Simulation summary

GGA-PBEsol run on SnPt3S4Se4 in P3m1, no. 156, under 1 GPa pressure finished: density of states within about 0.4 eV of the Fermi level = 0.165 states/eV per atom
HSE06 hybrid DFT run on Sb2AsTe in C2/m finished: density of states within about 0.4 eV of the Fermi level = 0.496 states/eV per atom
r2SCAN meta-GGA run on Y5Mn3Sb8 in R-3m finished: density of states within about 0.4 eV of the Fermi level = 0.392 states/eV per atom, spin polarisation near the Fermi level = 69.93 %, largest spin moment on one atom = 4.173 μB
GGA-PBEsol run on Cr4AgZnO8 in F-43m, no. 216 finished: density of states within about 0.4 eV of the Fermi level = 0.381 states/eV per atom, spin polarisation near the Fermi level = 99.92 %, shear modulus (Hill average) = 50.80 GPa, Young's modulus (Hill average) = 139.8 GPa, elastic constant C11 = 238.7 GPa, elastic constant C12 = 161.6 GPa
GGA-PBEsol run on Co2PdPtNi8 in C2/m, no. 12 finished: density of states within about 0.4 eV of the Fermi level = 1.374 states/eV per atom, spin polarisation near the Fermi level = -66.32 %, largest spin moment on one atom = 1.807 μB
AM05 run on Al5BP6 in C2/m, no. 12 finished: density of states within about 0.4 eV of the Fermi level = 0.223 states/eV per atom
GGA-PBEsol run on FePt5 in P4/mmm, no. 123, ↑↑↓ spin order finished: density of states within about 0.4 eV of the Fermi level = 1.304 states/eV per atom, spin polarisation near the Fermi level = 0.54 %, largest spin moment on one atom = 2.935 μB, energy relative to the parallel start = 87.80 meV per Fe atom
r2SCAN meta-GGA run on Mg2Pt4AlGa3 in Pmm2, no. 25 finished: density of states within about 0.4 eV of the Fermi level = 0.328 states/eV per atom, energy relative to the Fmm2 order = 0.747 meV/atom
GGA-PBEsol run on Zr8Pt4Zn3Hg in Immm finished: density of states within about 0.4 eV of the Fermi level = 0.961 states/eV per atom
r2SCAN meta-GGA run on La5ZnPb3 in P63/mcm, -1.6% biaxial strain in the (0001) plane finished: density of states within about 0.4 eV of the Fermi level = 1.022 states/eV per atom, energy relative to the unstrained cell = 6.029 meV/atom, mean in-plane stress, positive in tension = -1.835 GPa
GGA-PBEsol run on Pd2Ni2SnGe in C2/m, no. 12 finished: density of states within about 0.4 eV of the Fermi level = 0.282 states/eV per atom, shear modulus (Hill average) = 31.27 GPa, Young's modulus (Hill average) = 88.15 GPa, Poisson's ratio (Hill average) = 0.410, longitudinal speed of sound in a polycrystal = 4.524 km/s, transverse speed of sound in a polycrystal = 1.770 km/s
r2SCAN meta-GGA run on La3Ag2NiGa2Sn in Cm, no. 8 finished: density of states within about 0.4 eV of the Fermi level = 0.621 states/eV per atom, energy relative to the Amm2 order = 3.426 meV/atom
r2SCAN meta-GGA run on Pt3Ni3GeSi5 in P4mm finished: density of states within about 0.4 eV of the Fermi level = 0.266 states/eV per atom, shear modulus (Hill average) = 71.45 GPa, Young's modulus (Hill average) = 189.3 GPa, elastic constant C11 = 208.7 GPa, elastic constant C12 = 158.8 GPa, elastic constant C13 = 132.2 GPa
GAM run on Ba2CuNi3P8 in P-4m2, no. 115, -3.6% [110] uniaxial strain, lateral dimensions fixed finished: density of states within about 0.4 eV of the Fermi level = 0.319 states/eV per atom, energy relative to the unstrained cell = 11.87 meV/atom, uniaxial stress, positive in tension = -5.839 GPa
r2SCAN meta-GGA run on HfPd in Pmma, no. 51 finished: density of states within about 0.4 eV of the Fermi level = 0.769 states/eV per atom
SCAN run on Y6AsP4Bi in C2/m, no. 12 finished: density of states within about 0.4 eV of the Fermi level = 0.116 states/eV per atom
r2SCAN meta-GGA run on Fe2Co3Ga in P-3m1, +3% biaxial strain in the (0001) plane finished: density of states within about 0.4 eV of the Fermi level = 0.334 states/eV per atom, spin polarisation near the Fermi level = -3.36 %, largest spin moment on one atom = 3.003 μB
r2SCAN+SOC run on Mg5ZrTa3 in C2, no. 5 finished: density of states within about 0.4 eV of the Fermi level = 0.546 states/eV per atom
r2SCAN meta-GGA run on WAlO4 in Immm, no. 71, under 10 GPa pressure (remark: doubtful: the cells may differ in a second way, such as a distortion that only some of them made, so their differences needn't come from the stated change) finished: density of states within about 0.4 eV of the Fermi level = 0.483 states/eV per atom
GGA-PBEsol run on Co6TiSi4 in P-6m2 finished: density of states within about 0.4 eV of the Fermi level = 0.761 states/eV per atom
GGA-PBEsol run on HoPo in I4/mmm, no. 139, +3% biaxial (001) strain at constant perpendicular cell length (remark: doubtful: the cells may be in different spin or electronic states, so their differences needn't come from the stated change) finished: density of states within about 0.4 eV of the Fermi level = 2.679 states/eV per atom, largest spin moment on one atom = 3.313 μB, energy relative to the unstrained cell = 30.51 meV/atom
r2SCAN+SOC run on Ta3O8 in Pmma, no. 51, uniaxial strain ε = -0.75% along [010] finished: density of states within about 0.4 eV of the Fermi level = 0.407 states/eV per atom
BLYP run on SnGe3Si10 in R3m, no. 160 finished: density of states within about 0.4 eV of the Fermi level = 0.082 states/eV per atom
DFT-LDA run on Fe4GaAl5 in P4/mmm, no. 123, nonmagnetic calculation finished: density of states within about 0.4 eV of the Fermi level = 0.932 states/eV per atom